According to LDA, the (112̄0) face of Mo₄C₃ (R3m) (6.0 Å film) has a work function of 4.70 eV.

At the vdW-DF-C09 level, Ni substituting for Cu in LaCuO2 (P63/mmc) (1 in 8) (remark: doubtful: it includes the strain energy of another functional's geometry) shows a substitution energy of 0.76 eV.

At the GGA-PBEsol level, a neutral calcium vacancy defect in CaMg₂Cu₄ (I4/mmm) (28-atom cell) shows a density of states within about 0.4 eV of the Fermi level of 0.362 states/eV per atom.

According to r2SCAN+rVV10, a neutral Mg vacancy (site 2 of 2) in Sr2Mg2Sb3 (P-1) (28-atom cell, from the pure elements) (remark: doubtful: it includes the strain energy of another functional's geometry) has a formation energy of 2.54 eV.

At the HSE06 level, In₄Al₄S₇I (P1) (close pair) (remark: doubtful: it includes the strain energy of another functional's geometry) shows an interaction energy of the pair (negative for attraction) of 0.402 eV.

At the r²SCAN level, a neutral oxygen vacancy defect (next to 1 Cd and 3 Zn) in CdZn₅O₆ (C222) (24-atom cell) shows a mean outward shift of the defect site's first shell of neighbours of -0.142 Å and a largest shift of a host atom of 0.495 Å.

According to HSE06, the (110) face of Rh₈Al (I4/mmm) (17.0 Å film) has a density of states within about 0.2 eV of the Fermi level of 0.968 states/eV per atom.

At the PET-MAD-S 1.6 (machine-learned potential) level, HfPd₈Al₂ (Immm) shows a formation energy of -0.74 eV/atom.

At the PET-OMat-S (machine-learned potential) level, Zr10Ga3Bi3 (P-62m) shows an elastic constant C44 of 34.74 GPa and a Poisson's ratio (Hill average) of 0.325.

At the OFR2 level, PtAu₁₁Sn₁₂Sb₁₂ (R3) shows a density of states within about 0.4 eV of the Fermi level of 0.484 states/eV per atom.

At the r2SCAN+D3(BJ) level, AgNCO (P2₁/m) shows a bulk modulus of 25 GPa.

At the HISS level, Si substituting for As in La6As2P3Se (P-1) (1 in 6) shows a density of states within about 0.4 eV of the Fermi level of 0.144 states/eV per atom.

At the HSE12 level, Al₃PAs₂ (Cmc2₁) (remark: doubtful) shows a mean electron effective mass of 0.30 m_e.

According to rMS-RPBEl, neutral hydrogen at an interstitial site in Ba₂Au₄Zn₃Ga (P4̄m2) (30-atom cell, from the pure elements) (remark: doubtful: it includes the strain energy of another functional's geometry) has a formation energy of 0.35 eV.

According to HSE12s, AlB2PAs2 (Imm2) has a computed band gap of 1.26 eV.

At the GGA-PBEsol level, Co₄NiCu (P6̄) shows a density of states within about 0.4 eV of the Fermi level of 1.027 states/eV per atom, a spin polarisation near the Fermi level of -65.80 % and a largest spin moment on one atom of 1.675 μB.